Calculated properties

tetragonal Sn5Se4 (I4/m) was studied in SevenNet-0 (machine-learned potential), where its ΔHf equals -0.27 eV/atom.

Within mBEEF, hexagonal GaCoSc3 (P6_3/mmc) (remark: doubtful: it includes the strain energy of another functional's geometry) is found to have a ΔHf of -0.31 eV/atom.

Within PET-MAD-S 1.6 (machine-learned potential), tetragonal HfCs2ClBr5 (I4mm) is found to have a ΔHf of -2.10 eV/atom.

Within r2SCAN, CrNi6Si (P4/mmm) (remark: doubtful: it includes the strain energy of another functional's geometry) is found to have a ΔHf of -0.18 eV/atom.

Within HSE06, monoclinic Mg2B3 (C2/m) (remark: doubtful: the cell's symmetry or starting geometry may have kept it from a lower structure) is found to have a ΔHf of 0.65 eV/atom.

Within PET-OMat-S (machine-learned potential), tetragonal Co3Rh2 (I4/mmm) is found to have a ΔHf of 0.05 eV/atom.

Within PBEsol, Co3Ir (Immm) is found to have a ΔHf of 0.17 eV/atom.

orthorhombic CoPt2Fe (Pmmm) was studied in PET-OMat-S (machine-learned potential), where its ΔHf equals -0.17 eV/atom.

NbPt2Al (Fm-3m) was studied in RPA@r²SCAN, where its ΔHf equals -0.64 eV/atom.

orthorhombic Re4V3Si (Pmmm) was studied in PET-OMat-S (machine-learned potential), where its ΔHf equals -0.33 eV/atom.

AuI3 (P21/c) was studied in PBEsol+D3 (remark: doubtful: it includes the strain energy of another functional's geometry), where its ΔHf equals -0.32 eV/atom.

Within RPA@r²SCAN, rhombohedral Al3S2 (R-3m) is found to have a ΔHf of -0.55 eV/atom.

Within PBEsol, rhombohedral Mn4Hg3S3Te4 (R3m) is found to have a ΔHf of -0.08 eV/atom.

cubic Ir6Ti2B (Fm-3m) was studied in HSE06 (remark: doubtful: it includes the strain energy of another functional's geometry), where its ΔHf equals -0.86 eV/atom.

Within r2SCAN, orthorhombic InTlF2 (Amm2) is found to have a ΔHf of -1.85 eV/atom.

Within optB88-vdW, orthorhombic W5NbTa2 (Cmmm) (remark: doubtful: it includes the strain energy of another functional's geometry) is found to have a ΔHf of -0.09 eV/atom.